First-principles data

* glassy ZrF4, reaction Zr* + 4 F* + 4 H2(g) → Zr vacancy + ZrH4(g) + 4 HF(g) at a top Zr atom (originally bonded to 6 F), simulation cell with a 1.39 nm² cross-section parallel to the surface: rev-vdW-DF2//r2SCAN+rVV10 (remark: r2SCAN+rVV10 missed its lab check on which materials etch; one site of one small amorphous model) energy of the overall reaction per atom removed 11.95 eV
* HfF4(-111), reaction Hf* + 4 F* + 3 Hhfac(g) → Hf vacancy + HfF(hfac)3(g) + 3 HF(g) at a top Hf atom (originally bonded to 6 F), 1.78 nm² cell: r2SCAN+rVV10 (remark: this method missed its lab check on which materials etch) energy of the overall reaction per atom removed 2.35 eV
* fivefold site on the (01-12) surface of GaF3, reaction Ga* + 3 F* + 3 SiBr4(g) → Ga vacancy + GaBr3(g) + 3 SiFBr3(g) at a top Ga atom (originally bonded to 5 F), simulation cell with a 2.01 nm² cross-section parallel to the surface: r2SCAN+rVV10 (remark: this method missed its lab check on which materials etch) energy of the overall reaction per atom removed 1.55 eV
* bulk MgF2 (space group P42/mnm), etch reaction MgF2(s) + 2 H2O(g) → Mg(OH)2(g) + 2 HF(g): RPBE//r2SCAN+rVV10 (remark: only r2SCAN+rVV10 has a lab check's verdict) energy of the overall reaction per atom removed 4.45 eV
* fluorinated monoclinic ZrO2(-111), with 18.0 F per nm², reaction Zr* + 4 F* + 3 HNMe2(g) → Zr vacancy + ZrF(NMe2)3(g) + 3 HF(g) at a top Zr atom (originally bonded to 6 F; already out on the surface, 6.4 Å from its lattice site), in a rebuilt form of the surface, 1.33 nm² cell: RPBE//r2SCAN+rVV10 (remark: r2SCAN+rVV10 missed its lab check on which materials etch; the last uptake includes an O atom's return to its site; the surface has many rebuilt forms, and lower ones may exist; the surface is metastable, as it has a lower form) energy of the overall reaction per atom removed 4.74 eV
* (001) surface of CuCl2, reaction Cu* + 2 Cl* + 2 CF3COOH(g) → Cu vacancy + Cu(CF3COO)2(g) + 2 HCl(g) at a top Cu atom (originally bonded to 4 Cl), simulation cell with a 1.67 nm² cross-section parallel to the surface: RPBE//r2SCAN+rVV10 (remark: r2SCAN+rVV10 missed its lab check on which materials etch; a lower magnetic state may exist; its electronic state is in doubt) energy of the overall reaction per atom removed 1.84 eV
* crystalline SnF4 (space group I4/mmm), etch reaction SnF4(s) + 4 CF3COOH(g) → Sn(CF3COO)4(g) + 4 HF(g): rev-vdW-DF2//r2SCAN+rVV10 (remark: only r2SCAN+rVV10 has a lab check's verdict) energy of the overall reaction per atom removed 1.29 eV
* clean Y2O3(111), bixbyite (D5_3) structure, reaction Y* + 3 CH3SH(g) → Y vacancy holding 3 H + Y(SCH3)3(g) at a top Y atom (originally bonded to 5 O), simulation cell with a 1.94 nm² cross-section parallel to the surface: ωB97M-V//r2SCAN+rVV10 (remark: r2SCAN+rVV10 missed its lab check on which materials etch) energy of the overall reaction per atom removed 2.67 eV
* bulk LaCl3 (space group P63/m), etch reaction LaCl3(s) + C2H6(g) → LaCl2(C2H5)(g) + HCl(g): ωB97M-V//r2SCAN+rVV10 (remark: only r2SCAN+rVV10 has a lab check's verdict) energy of the overall reaction per atom removed 6.40 eV
* (0001) surface of LaF3, reaction La* + 3 F* + 2 CF3COOH(g) → La vacancy + LaF(CF3COO)2(g) + 2 HF(g) at a top La atom (originally bonded to 9 F), simulation cell with a 1.33 nm² cross-section parallel to the surface: ωB97M-V//r2SCAN+rVV10 (remark: r2SCAN+rVV10 missed its lab check on which materials etch) energy of the overall reaction per atom removed 6.03 eV
* (01-12) surface of InF3, reaction In* + 3 F* + 2 H2O(g) → In vacancy + InF(OH)2(g) + 2 HF(g) at a top In atom (originally bonded to 6 F), simulation cell with a 1.17 nm² cross-section parallel to the surface: HSE06-D3(BJ)//r2SCAN+rVV10 (remark: r2SCAN+rVV10 missed its lab check on which materials etch) energy of the overall reaction per atom removed 5.32 eV